1. triclinic C22H24Cd2N6O14 (P-1, No. 2): r2SCAN+rVV10 field gradient Vzz (Cd) -6.23 ×10²¹ V/m², field gradient's asymmetry (Cd) 0.12